First-principles data

PBEsol predicts that Ga3NPAs (space group Cm) has an average volume per atom of 17 Å³/atom.